First-principles data

We ran DFT (PBEsol) on a 2D sheet of CrTaSe₄ (uniaxial strain of -0.8% parallel to the shortest primitive vector) and found that its magnetic moment per atom is 0.42 μB/atom.
When IrMn in P4/mmm is calculated with LDA (VWN) (remark: not the ground state), the magnetic moment per atom is 0.51 μB/atom.
When Cu₃InAlO₆ in R3m is calculated with DFT (PBEsol), the magnetic moment per atom is 0.22 μB/atom.
When a sheet of VTe2 (+0.75% uniaxial strain in its plane, at right angles to a shortest lattice vector) is calculated with DFT-LDA, the magnetic moment per atom is 0.18 μB/atom.
We ran DFT (PBE) on MnCd₂Al in Fm-3m and found that its magnetic moment per atom is 0.90 μB/atom.
When iron orthoniobate (FeNbO₄) in Cmmm ((001) in-plane biaxial strain of -2%) is calculated with DFT (PBEsol) (remark: not the ground state), the magnetic moment per atom is 0.82 μB/atom.
When VZr in Pm-3m is calculated with PBEsol+SOC, the magnetic moment per atom is 0.00 μB/atom.
We ran DFT (PBE) on SmLa in R-3m (ε_[1-100] = +1.5%, uniaxial) and found that its magnetic moment per atom is 3.31 μB/atom.